Calculated properties

Within r2SCAN+SOC, a sulfur-for-oxygen substitution (4-fold site) in SrPuO4 in R-3m (1/16 substitution) is found to have a M_tot per cell of 7.732 Bohr magnetons, a maximum local spin moment of 2.623 Bohr magnetons and a largest single-atom μ_orb (magnitude) of 1.733 Bohr magnetons.

A neutral arsenic vacancy (site 3 of 3) in InAl4P2As3 in Cm (supercell of 30 atoms) was studied in AM05 (remark: doubtful), where its M_tot per cell equals 0.001 Bohr magnetons and its maximum local spin moment equals 0.000 Bohr magnetons.